Calculated properties

According to DFT-r2SCAN, Ag4Zn15Al in P4/mmm, tetragonal has an Ag 4d electron count per atom (filled states) of 9.8, a mean energy of the filled silver 4d states measured from the Fermi level of -5.78 eV, a Zn 3d electron count per atom (filled states) of 10, a mean energy of the filled zinc 3d states measured from the Fermi level of -8.02 eV, an Al 3p electron count per atom (filled states) of 3.4 and a mean energy of the filled aluminum 3p states measured from the Fermi level of -4.31 eV. At the r²SCAN shifted to the HSE06 gap level, Na3LaBi2S6 in C2/m, monoclinic shows a RI (λ = 589 nm, ⊥ ab plane) of 2.69, an index of refraction for a-polarized light (589 nm) of 2.93 and a refractive index along the b axis at 589 nm of 2.93.